1. Mn$_{2}$CoS$_{6}$ [C2/m]: HSE12s theoretical band gap E$_{g}$ 0.00 eV